ordered TiSi₀.₈₇₅Ge₀.₁₂₅ [P2/m] was studied in TPSS (remark: doubtful: it includes the strain energy of another functional's geometry), where its ΔEf equals -0.59 eV per atom. TiN was studied in LDA, where its ΔEf equals -2.14 eV per atom. In experiments on it, the formation enthalpy is -338 kJ/mol (rock-salt (B1), 293 K).